Simulation summary

| Formula | Space group | Method | Remark | Magnetic moment [μB per atom] |
|---|---|---|---|---|
| ZrTi3As2 | I4mm | r2SCAN | - | 0.00 |
| TcRu | P-6m2 | r2SCAN | - | 0.00 |
| orthorhombic Ta4BeB3 | Pmm2 | r2SCAN | - | 0.00 |
| tetragonal CdBeO2 | I-42d | r2SCAN | - | 0.00 |
| monoclinic FeAlTiO5 | C2/m | r²SCAN+U | - | 0.00 |
| tetragonal Sr4As2O | I4/mmm | r²SCAN+rVV10 | - | 0.00 |
| monoclinic Ca2LaTaO6 | P2_1 | r2SCAN | - | 0.00 |
| tetrarooseveltite (BiAsO4) | - | r2SCAN | - | 0.00 |
| cubic Ni3N | Pm-3m | r2SCAN | the magnetic order is undecided | 0.00 |
| defect chalcopyrite CdGa2Te4 | I-4 | r²SCAN+rVV10 | - | 0.00 |
| tetragonal Mg2HgZn2Se5 | I-4m2 | r²SCAN+rVV10 | - | 0.00 |
| orthorhombic DyFe4Si2 | Pnnm | r2SCAN | 4f moments left out | 1.31 |